Simulation summary

NbSi2Ti3 in #42 by PET-OMat-S (machine-learned potential) => minimum optical phonon frequency ω_min at the Γ point (imaginary modes negative) 143.9 cm⁻¹
Sc4RuNi2Zn in R-3m by SevenNet-0 (machine-learned potential) => minimum optical phonon frequency ω_min at the Γ point (imaginary modes negative) 60.56 cm⁻¹
NbCo8 in I4/mmm by SevenNet-l3i5 (machine-learned potential) => minimum optical phonon frequency ω_min at the Γ point (imaginary modes negative) 115.1 cm⁻¹
BaCr3O4 in #65 by PET-OMat-S (machine-learned potential) (remark: not the ground state) => minimum optical phonon frequency ω_min at the Γ point (imaginary modes negative) 91.63 cm⁻¹
FeInMn in #62 by DFT (PBEsol) => minimum optical phonon frequency ω_min at the Γ point (imaginary modes negative) 53.76 cm⁻¹
As4In2PbZn in #121 by PET-OMat-S (machine-learned potential) => minimum optical phonon frequency ω_min at the Γ point (imaginary modes negative) 50.27 cm⁻¹
CdHfPd2 in #225 by DFT-LDA => minimum optical phonon frequency ω_min at the Γ point (imaginary modes negative) 115.2 cm⁻¹
Fe2O5Y2 in #84 by r2SCAN meta-GGA (remark: doubtful) => minimum optical phonon frequency ω_min at the Γ point (imaginary modes negative) -1653 cm⁻¹
manganese disilicide in #123 by DFT (PBEsol) => minimum optical phonon frequency ω_min at the Γ point (imaginary modes negative) 211.5 cm⁻¹
SeTe5Y4 in #12 by r2SCAN meta-GGA => minimum optical phonon frequency ω_min at the Γ point (imaginary modes negative) 44.92 cm⁻¹
GeHfIrLi in #216 by DFT (PBEsol) => minimum optical phonon frequency ω_min at the Γ point (imaginary modes negative) 165.5 cm⁻¹, mean high-frequency relative permittivity 16.63, n_avg (long-wavelength limit, mean over directions) 4.078, birefringence Δn (ne − no) 0.000
CaRh2 in Fd-3m by MACE-MPA-0 (machine-learned potential) => minimum optical phonon frequency ω_min at the Γ point (imaginary modes negative) 84.88 cm⁻¹
C3P2Ta5 in #166 by PET-OMAD-S (machine-learned potential) => minimum optical phonon frequency ω_min at the Γ point (imaginary modes negative) 76.92 cm⁻¹
rubidium lead iodide in #167 by PET-OMat-S (machine-learned potential) => minimum optical phonon frequency ω_min at the Γ point (imaginary modes negative) -29.67 cm⁻¹
BCuGe4N4 in #215 by DFT (PBEsol) (remark: doubtful: two programs disagree under PBEsol) => minimum optical phonon frequency ω_min at the Γ point (imaginary modes negative) -105.2 cm⁻¹
MgTaIr2 in P4/mmm by HSE06 hybrid DFT => minimum optical phonon frequency ω_min at the Γ point (imaginary modes negative) 109.8 cm⁻¹
ZrTi2C in Cmmm by PET-OMat-S (machine-learned potential) => minimum optical phonon frequency ω_min at the Γ point (imaginary modes negative) 149.9 cm⁻¹
CrRuSb2 in #26 by SevenNet-0 (machine-learned potential) => minimum optical phonon frequency ω_min at the Γ point (imaginary modes negative) 59.30 cm⁻¹
CdLa5S8 in #82 by PET-OMat-S (machine-learned potential) => minimum optical phonon frequency ω_min at the Γ point (imaginary modes negative) 40.16 cm⁻¹
AsBiLi6 in #187 by DFT (PBEsol) => minimum optical phonon frequency ω_min at the Γ point (imaginary modes negative) 62.06 cm⁻¹
Al2CuInO4 in #187, uniaxial [11-20] strain of -1.5% by DFT (PBEsol) => minimum optical phonon frequency ω_min at the Γ point (imaginary modes negative) 57.93 cm⁻¹
AlCo7RuTa3 in #156 by PET-OMat-S (machine-learned potential) => minimum optical phonon frequency ω_min at the Γ point (imaginary modes negative) 29.97 cm⁻¹
Te4V3 in #148 by DFT (PBEsol) => minimum optical phonon frequency ω_min at the Γ point (imaginary modes negative) 20.01 cm⁻¹
cesium silver indium chloride double perovskite by DFT (PBEsol) => minimum optical phonon frequency ω_min at the Γ point (imaginary modes negative) 35.99 cm⁻¹, birefringence Δn (ne − no) 0.000
carbon dioxide in #62, at 1 GPa by rVV10 => minimum optical phonon frequency ω_min at the Γ point (imaginary modes negative) 52.56 cm⁻¹
Pb3SeTe5Zn3 in #10 by PET-OMAD-S (machine-learned potential) => minimum optical phonon frequency ω_min at the Γ point (imaginary modes negative) -88.22 cm⁻¹
AgIr4Ni3 in #115 by MACE-MPA-0 (machine-learned potential) => minimum optical phonon frequency ω_min at the Γ point (imaginary modes negative) 89.40 cm⁻¹
C6H2F4O2 in #14, +1% equibiaxial strain in (010) by HSE06+D3(BJ) => minimum optical phonon frequency ω_min at the Γ point (imaginary modes negative) 33.43 cm⁻¹
AuMnS4Zr in #74 by PET-OMat-S (machine-learned potential) => minimum optical phonon frequency ω_min at the Γ point (imaginary modes negative) 32.55 cm⁻¹
CoGdGe3 in #65 by r2SCAN meta-GGA => minimum optical phonon frequency ω_min at the Γ point (imaginary modes negative) 54.29 cm⁻¹
FeNiPt2 in #2 by PET-OMat-S (machine-learned potential) => minimum optical phonon frequency ω_min at the Γ point (imaginary modes negative) 77.52 cm⁻¹
CdMg7S6Se2 in #156 by SevenNet-l3i5 (machine-learned potential) => minimum optical phonon frequency ω_min at the Γ point (imaginary modes negative) 25.73 cm⁻¹